First-principles data

hydroxylated (-111)-oriented monoclinic HfO2 surface with 2.3 × 10¹⁴ terminal and 2.3 × 10¹⁴ bridging OH per cm², band of the antisymmetric N-C stretch of CH3 bonded to N (one mode per cell) at the reacting site after the step O-H* + SiMe2(NMe2)2 → O-SiMe2(NMe2)* + HNMe2, 1.3 nm² cell by r2SCAN+rVV10 (remark: the product may have lower forms) -> avg. bond length (stretching bonds) 1.487 Å, interatomic force constant along the bond axis, from the Cartesian Hessian 16.4 eV/Å², proportion of the band due to the named motion 73 %
zinc-blende GaP [F-43m], N on P's site next to O on P's site, charge 0, Cs symmetry, local vibrational mode: the 3rd highest of 5 by PBEsol at r2SCAN's lattice -> harmonic vibrational frequency (64-site supercell, single k-point) 445 cm⁻¹
the reaction CuI* → Cu* + I* on Al-terminated θ-CuAl2(001) precovered with 6.8 CH3 per nm², 1.46 nm² cell by r2SCAN+rVV10//rev-vdW-DF2 (remark: the same calculation in rev-vdW-DF2 missed its lab check on clean surfaces' barriers; the surface itself rearranges; the layer rearranges into a higher form than its reference, and a lower one may exist; no saddle, as the path falls straight to the products; the top lies below the separated reactants or products) -> peak energy of the proposed reaction pathway with respect to the adsorbed reactant -0.03 eV, highest energy on the proposed pathway, relative to the vapor-phase reactant -3.22 eV
Mo(PF3)* ⟶ Mo* + PF3* dissociation on the Si-terminated (110) facet of Mo5Si3 by harmonic transition-state theory on RPBE//rev-vdW-DF2 -> common logarithm of the rate constant of the back reaction in s⁻¹ per site, at 300 °C and unit coverages 4.9
B at the (20-21)[1-210] symmetric tilt grain boundary in hcp Ru, interstitial, 1.39 solute atoms per nm² by LAK + Landauer transport (remark: the same calculation in r2SCAN missed its lab check on pure metals' clean boundaries; may not be converged) -> solute-induced increase in specific grain boundary resistance -0.018 fΩ m², specific resistance 0.448 fΩ m², 1 − T̄ (T̄ = mean electron transmission probability) 40.3 %, areal Landauer conductance 0.8995 ×10¹⁵ S/m²
Ru atom dissolved interstitially in amorphous GeO2, charge +1, mean over cells by r²SCAN (remark: a learned potential made the glass) -> Bader atomic charge of Ru at the migration starting point 1.27 e, M_tot (initial state of migration) 1 μ_B, nearest-neighbor distance of Ru in the initial state of migration 1.96 Å, lattice strain energy of the amorphous network before the migration jump 4.86 eV
reaction of H3PO4 with Zr(OH)F2–OZr(OH)3 (model compound for ZrO2) that cleaves the Zr–O linkage in aqueous solution, 3 further explicit waters, etchant at 1 mol/L, a path on which the metal first binds the new group by PBE0-D3(BJ)/SMD//B3LYP-D4 (remark: this method missed its lab check; the change with temperature is unreliable; the metal has fewer neighbors than in many solids, so may react far more easily than its film; the metal may hold too few waters; ωB97M-V's barriers on metals are below measured ones; forms with a further bridge, which can be much lower, were left out) -> common logarithm of the transition-state theory (TST) rate per bond per second in 1 molar etchant at 80 °C 4.9, common logarithm of the transition-state theory (TST) rate per bond per second in 1 molar etchant at 160 °C 6.3
fluorite CaF2, lanthanum–sodium defect pair (La_Ca–Na_Ca), in its lowest form at each charge by HSE06 (remark: the supercell may bias an open shell's anisotropy; not checked against measurements) -> (0/-1) charge transition level above the VBM at -1.5% hydrostatic volume change 9.112 eV, (0/-1) charge transition level above the VBM at +1.5% hydrostatic volume change 9.029 eV, charge transition level ε(0/-1) relative to the VBM at -2% biaxial strain in the (001) plane, most favorable defect orientation 9.065 eV, charge transition level ε(0/-1) relative to the VBM at +2% biaxial strain in the (001) plane, most favorable defect orientation 8.835 eV, Fermi level above E_V at which the stable charge state changes between 0 and -1, for the lowest-energy defect orientation at -1% strain under uniaxial stress along [110] 9.070 eV, Fermi level above E_V at which the stable charge state changes between 0 and -1, for the lowest-energy defect orientation at +1% strain under uniaxial stress along [110] 9.035 eV
Mg in place of Zn paired with a vacancy of O at the 180° domain wall on (21-30) in wurtzite ZnO, an IDB* with a kink every 2½ cells, whose step moves those kinks, charge 0, defect at (0.333, 0.667, 0) and (-0.333, 0.333, 0) of the non-polar parent's cell, one defect per 89 Å² of wall by r2SCAN on r2SCAN+rVV10 geometries (remark: not checked against measurements) -> binding energy of the defect to the domain wall, positive for attraction 0.170 eV, absolute energy difference between the two domains 0.000 eV
amorphous In-Ga-Zn-O (In:Ga:Zn = 1:3:6), Zn atom (bonded to 4 O; to 5 O without the defect; 2.76 Å from the defect) at an O vacancy (charge +2; the missing O was bonded to 1 Ga and 3 Zn; nearest metals Zn at 2.0 Å, Zn at 2.0 Å, Ga at 2.2 Å, Zn at 2.8 Å and Ga at 3.0 Å) by HSE06 on r2SCAN geometries (remark: such values missed their lab check; a learned potential made the glass; includes a lasting rearrangement of the glass) -> nuclear quadrupole coupling constant C_Q of ⁶⁷Zn 21.8 MHz
amorphous In-Zn oxide (In:Zn = 5:1), In atom (bonded to 6 O at 2.06 to 2.45 Å), defect-free, quenched sample 5 by r2SCAN with semicore states (remark: such values missed their lab check, which had only other elements; a learned potential made the glass) -> ¹¹⁵In quadrupolar coupling constant C_Q 321 MHz
OH-terminated α-cristobalite SiO2(101) with 4.9 single Si-OH groups per nm², band of the bend of CH bonded to two C and Hf (mixed with the bend of OH bonded to Si; skeletal bend at CH bonded to two C and Hf; the 5th highest in wavenumber of 5 such; 9 modes per cell) at the reacting site after the step O-Hf(C5H5)2Cl* + H2O → O-Hf(C5H5)2(OH)* + HCl (earlier: HfCp2Cl2 binds at O-H and loses Cl as HCl), 1.6 nm² cell by PBEsol (remark: not checked against measurements; another conformer than in r2SCAN+rVV10; the product may have lower forms) -> I_IR per cell (E ⊥ surface) 99 km/mol